Computed values

Crystal & Space group & System & Method & Result \\
\hline
B2 CaCd & - & - & HSE06 & calculated band gap 0.00 eV \\
PtAg5 & P4/mmm & (110) surface, 6.0 Å film & r2SCAN & calculated band gap 0.00 eV \\
TaNbW$_2$ & F$\bar{4}$3m, #216 & - & HSE06 & density of states within about 0.4 eV of the Fermi level 0.629 states/eV per atom; shear modulus (Hill average) 62.19 GPa; Young's modulus (Hill average) 172.8 GPa; elastic constant C11 389.6 GPa; elastic constant C12 194.2 GPa; elastic constant C44 45.59 GPa \\
Mo$_2$Si$_8$TiW & P4/mmm & - & HSE06 & density of states within about 0.4 eV of the Fermi level 0.165 states/eV per atom \\